Computed values

When Ba2AmB6O12 in R-3 is calculated with r²SCAN, the average volume per atom is 13.3 Å3/atom.

When tetragonal Li2Ce2O2TeSe in P4mm is calculated with r²SCAN, the hole effective mass mh* in the (001) plane is 16 mₑ.

We ran r2SCAN+rVV10 on hexagonal W2MoS6 in P-6m2 and found that its number of electrons in occupied 5d states per W atom is 4.9, its number of electrons in occupied 4d states per Mo atom is 5.1, its occupied Mo 4d band centre relative to the VBM is -3.73 eV, its number of electrons in occupied 3p states per S atom is 4.3 and its occupied S 3p band centre relative to the VBM is -4.05 eV.

We ran r²SCAN on YNi2B2C in I4/mmm and found that its Im ε_inter at ħω = 3 eV is 11 and its Im ε_inter at ħω = 5 eV is 6.2.

When orthorhombic C12H16CoN2O8 in Imm2 is calculated with HSE, the computed electronic band gap is 3.49 eV.

When tetragonal NiPt in I41/amd is calculated with r²SCAN, the ⟨V_Bader⟩(Ni) is 10.1 Å^3 and the ⟨V_Bader⟩(Pt) is 16.2 Å^3.

We ran r2SCAN+rVV10 on PdAuTe4 in P2/m and found that its average volume per atom is 25.8 Å3/atom.

When hexagonal LaPd2Ag3 in P6/mmm is calculated with r²SCAN, the B0 is 105 GPa.

When cubic Ti3TaC4 in Pm-3m is calculated with r²SCAN, the principal component of the electric field gradient at the titanium site is -0.18 ×10²¹ V/m², the Ti-site field-gradient asymmetry parameter is 0.00, the absolute value of eQV_zz/h at the titanium nucleus is 1.05 MHz, the maximum titanium nuclear quadrupole resonance (NQR) frequency is 0.225 MHz and the principal component of the electric field gradient at the tantalum site is 0.00 ×10²¹ V/m².

When triclinic Mn2Al3 in P-1 is calculated with r²SCAN, the Drude plasma frequency is 2.34 eV, the root mean square (RMS) electron velocity on the Fermi surface is 2.66 ×10⁵ m/s, the product of resistivity and mean free path is 26.1 ×10⁻¹⁶ Ω m², the ħω_p,min is 2.04 eV, the max. plasma freq. is 2.65 eV and the resistivity–mean free path product along the best axis is 21.5 ×10⁻¹⁶ Ω m².

We ran r²SCAN on rhombohedral Au2In3Sn in R3m and found that its g(EF) is 0.34 per eV per atom.

When Li3PaBr2Cl6 in C2/m is calculated with r2SCAN+rVV10 shifted to the HSE06 gap, the 589 nm refractive index for polarization 31° off the c-axis is 1.90, the real part of the refractive index for E ∥ b at 589 nm is 1.95 and the index of refraction at 37° to the a-axis for a wavelength of 589 nm is 1.95.

When tetragonal HfAuGa2 in P4/mmm is calculated with r²SCAN, the resistivity × MFP, worst axis is 15.6 ×10⁻¹⁶ Ω m².

When monoclinic Na2CaMgF6 in P21/c is calculated with r²SCAN, the mh* (⊥ ab plane) is 4.9 mₑ, the hole mass along the a-axis is 28 mₑ and the b-axis hole effective mass is 29 mₑ.

When monoclinic Sr3Ce2UP6 in C2/m is calculated with r2SCAN+rVV10, the number of electrons in occupied 5d states per Ce atom is 2.1, the number of electrons in occupied 4f states per Ce atom is 1.0, the band center ε_4f − EF of occupied Ce states is -0.62 eV, the number of electrons in occupied 6d states per U atom is 2.8, the number of electrons in occupied 5f states per U atom is 2.7 and the band center ε_5f − EF of occupied U states is -1.01 eV.

When Sr2RhIrSi2 in P-4m2 is calculated with r2SCAN+rVV10 (remark: metallic, and in good metals electrons carry most of the heat), the K/G is 1.21, the longitudinal speed of sound is 3.88 km s⁻¹, the transverse acoustic velocity is 2.43 km s⁻¹, the Debye-averaged speed of sound is 2.68 km s⁻¹, the Debye characteristic temperature is 276 K and the glass limit of κ_lat is 0.58 W/m·K.

We ran r²SCAN on La3Ga3Al in C2/m and found that its resistivity × MFP, worst axis is 53.9 ×10⁻¹⁶ Ω m² and its transport spin polarization Pt is -2 %.

When rhombohedral Zr3N2 in R-3c is calculated with r²SCAN, the ⟨V_Bader⟩(Zr) is 15.9 Å^3 and the ⟨V_Bader⟩(N) is 12.3 Å^3.

We ran r2SCAN+U on tetragonal TlBa2CuHgO5 in I4mm and found that its enthalpy of formation is -1.60 eV atom⁻¹.

When cubic SrYIr4 in F-43m is calculated with r²SCAN, the 11 component of the elastic stiffness tensor in Voigt notation is 255 GPa, the 12 component of the elastic stiffness tensor in Voigt notation is 152 GPa and the 44 component of the elastic stiffness tensor in Voigt notation is 73.2 GPa.

We ran r2SCAN+U+rVV10 on rhombohedral HgMnCl6 in R-3m and found that its electron eff. mass (ab plane) is 4.0 mₑ and its me*[001] is 21 mₑ.

When orthorhombic UAu2Al in Pnma is calculated with r²SCAN, the dNN(Au–Al) is 2.62 angstrom and the dNN(U–Au) is 3.06 angstrom.

We ran r2SCAN with spin–orbit coupling on tetragonal BaPb2IF5 in P4/nmm and found that its valence-band spin-splitting energy is 0.00 meV, its linear-in-k valence-band spin-splitting parameter is 0.00 eV Å, its energy separation of the spin-split conduction bands is 0.00 meV and its conduction band spin splitting parameter αc is 0.00 eV Å.

We ran r2SCAN+rVV10 on triclinic C21H13NOS2 in P-1 and found that its enthalpy of formation is 0.04 eV atom⁻¹.

When Rh2Zn4GeSi in P-6m2 is calculated with r²SCAN, the 11 component of the elastic stiffness tensor in Voigt notation is 268 GPa, the 12 component of the elastic stiffness tensor in Voigt notation is 166 GPa, the 13 component of the elastic stiffness tensor in Voigt notation is 54.3 GPa, the 33 component of the elastic stiffness tensor in Voigt notation is 243 GPa and the 44 component of the elastic stiffness tensor in Voigt notation is 51.1 GPa.

We ran r²SCAN on Fe6Ge2Si in P-62m and found that its CIELAB lightness is 82, its CIELAB red-green coordinate a* is 0.00, its b* is 7 and its metric chroma C*ab is 7.

When U2SeS in R-3m is calculated with r²SCAN, the ħω_p (intraband, unscreened) is 1.48 eV, the lowest plasmon frequency is 13.20 eV, the plasmonic quality factor −ε1/ε2 at 633 nm is 0.25, the total solar absorptance of an opaque surface is 47 %, the luminous transmittance of a 10 nm thick film is 40 % and the absorptive part ε2 of the interband dielectric function averaged from 800 to 2500 nm is 39.

We ran r2SCAN+rVV10 shifted to the HSE06 gap on tetragonal K2ReI2Cl4 in I4/mmm and found that its RI (long-wavelength limit) is 1.97, its electronic dielectric constant is 3.87, its optical constant n at 589 nm is 2.07, its optical birefringence (λ → ∞) is 0.168, its birefringence at a wavelength of 589 nm is 0.224 and its constringence is 11.

When trigonal RbNaPtF6 in P312 is calculated with r²SCAN, the electron effective mass m* is 17.00 mₑ.

We ran r²SCAN on TaON in C2/m and found that its 46 component of the elastic stiffness tensor in Voigt notation is -9.1 GPa.

We ran r2SCAN+rVV10 on orthorhombic Au2SnBi in Pmmn and found that its minimum Au–Au interatomic distance is 2.78 angstrom, its dNN(Au–Sn) is 2.83 angstrom and its dNN(Au–Bi) is 3.00 angstrom.

When trigonal LiMgPd2Al2 in P-3m1 is calculated with r²SCAN, the absolute value of eQV_zz/h at the magnesium nucleus is 8.19 MHz, the maximum magnesium nuclear quadrupole resonance (NQR) frequency is 2.46 MHz, the principal component of the electric field gradient at the palladium site is -0.97 ×10²¹ V/m², the Pd-site field-gradient asymmetry parameter is 0.00, the absolute value of eQV_zz/h at the palladium nucleus is 15.4 MHz and the maximum palladium nuclear quadrupole resonance (NQR) frequency is 4.63 MHz.